Calculated properties

We ran one-shot HSE06 on r²SCAN+rVV10 orbitals and geometries on a free-standing (001) slab of monoclinic (P21/c) HfO₂ with 6 cation layers (with 2 HF taken up on each face per 26 Å² cell) (remark: not checked against measurements; sensitive to the arrangement of H) and found that its IP − IP_bare (each from the bulk valence band edge and averaged over both faces) is -0.15 eV. We ran r²SCAN-D4//ωB97X-D3(BJ) on gas-phase ligand exchange between TaI₅ and AlH(CH₃)₂ to form TaHI₄ and Al(CH₃)₂I (remark: not checked against measurements) and found that its enthalpy change from reactants to products at 298 K is -66.7 kJ/mol. We ran r2SCAN on an O atom (bonded to 4 In; 3.29 Å from the defect) at an O vacancy holding one H (charge +1; as H on metal; the missing O was bonded to 4 In; nearest metals In at 1.8 Å, In at 2.6 Å, In at 2.6 Å, In at 3.6 Å and In at 3.6 Å) in In₂O₃ in the amorphous phase (remark: not checked against measurements; a learned potential made the glass; includes a lasting rearrangement of the glass; without the cell's charged background, about 0.2 eV higher per unit of positive charge; with the core hole its sign may differ) and found that its O 1s binding energy shift without final-state effects, relative to the O average in the defect-free film is -0.11 eV and its change in the atom's initial-state O 1s binding energy on introducing the defect is -0.33 eV. We ran r2SCAN on Th at the Ir/TiN coincidence phase boundary with (111) planes facing each other and N-terminated TiN (one solute atom per 1.02 nm², matched at 16:13 surface cells, rotated by 13.9°, TiN strained by 0.8% and 0.8%) (remark: this method missed its lab check; an idealized interface, with no sites tried inside the TiN) and found that its Rice-Wang strengthening energy per solute atom (positive = strengthening, negative = embrittling), solute remaining on the TiN surface is -0.20 eV and its areal change in work of separation caused by the solute (negative if embrittling), solute on the TiN fracture surface is -0.03 J/m^2. We ran r²SCAN+rVV10 on a vacancy of Mo beside a vacancy of Se in free-standing monolayer 2H-MoSe2 (remark: not checked against measurements) and found that its E_b for neutral defects (isolated defects minus complex) is 1.99 eV. When a regular O atom near the interface of amorphous HfO2 on amorphous In2O3 (5.5 Å into the amorphous HfO2 from interface 2, total charge +1, reaction: O-H → H on another O, sought towards the channel's middle) is calculated with HISS (remark: one path at one site in one model; the reactants have a lower arrangement; not checked against measurements), the E_a (forward) is 0.33 eV and the total-energy change from initial to final state is 0.18 eV. We ran rev-vdW-DF2//r²SCAN+rVV10 on the reaction RuO4 → RuO3* + O* at a full inhibitor layer of 1,3-dimethylimidazol-2-ylidene (bound by IMe → C5H7N2* + ½ H2; 3.4 per nm²) on Cu (111), bare (1.48 nm² cell) (remark: not checked against measurements; the inhibitors move aside, over an unknown barrier) and found that its transition-state energy relative to the separated reactants is -1.52 eV, its activation barrier from the adsorbed state is 0.86 eV, its ΔE_TS, inhibited minus uninhibited surface, each at its best site is 0.28 eV and its energy of the adsorbed products relative to the separated reactants is -2.06 eV. We ran r2SCAN on cobalt on a ruthenium site at an antiphase domain boundary lying on (110) in RuAl (space group #221) (with a shift of 1/2[1-11], after sliding sideways from the ideal structure) (remark: not checked against measurements; the guest's magnetic state differs between sites) and found that its segregation energy at the site closest to the fault plane (negative = bound) is 0.157 eV and its ΔE_seg (most favorable site near the fault, negative = segregation favored) is -0.032 eV. We ran HSE06 on r²SCAN geometries on an O atom (neighbours Ga at 1.89 Å (which has 4 O), Ga at 1.94 Å (4 O), Zn at 2.05 Å (5 O), Ga at 2.26 Å (5 O); 3.7 Å from the defect) at an O vacancy holding one H (charge +1; as H on metal; the missing O was bonded to 2 Ga and 2 Zn; nearest metals Zn at 1.6 Å, Zn at 1.9 Å, Ga at 3.1 Å, Zn at 3.1 Å and Ga at 3.2 Å) in amorphous Ga-Zn oxide (Ga:Zn = 1:1) (remark: such values missed their lab check; a learned potential made the glass; includes a lasting rearrangement of the glass) and found that its oxygen-17 quadrupolar coupling C_Q is -4.05 MHz and its η_Q is 0.28. We ran PBEsol on r²SCAN geometries on an extra Na atom in amorphous Al2O3 (Fermi level at mid-gap) (remark: not checked against measurements; a learned potential made the glass) and found that its most stable charge state is 1 e. When W_Zr in free-standing monolayer 1T-ZrSe₂ is calculated with HSE06 (remark: such values missed their lab check), the (2+/+) level relative to the valence band maximum is -0.09 eV, the (2+/+) level's depth below the conduction band minimum is 1.29 eV, the (+2/+1) charge transition level relative to the vacuum level is -6.26 eV, the (+/0) level relative to the valence band maximum is 0.28 eV, the (+/0) level's depth below the conduction band minimum is 0.92 eV and the (+1/0) charge transition level relative to the vacuum level is -5.90 eV. We ran HSE06 on r²SCAN geometries on an O atom (bonded to 2 In, 1 Ga and 1 Zn; 3.27 Å from the defect) at an O vacancy (charge +2; the missing O was bonded to 2 Ga and 1 Zn; nearest metals Ga at 2.3 Å, Zn at 2.4 Å, Ga at 2.4 Å, Ga at 3.1 Å and In at 3.5 Å) in InGaZnO₄ in the amorphous phase (remark: such values missed their lab check; a learned potential made the glass) and found that its oxygen-17 quadrupolar coupling C_Q is -3.15 MHz.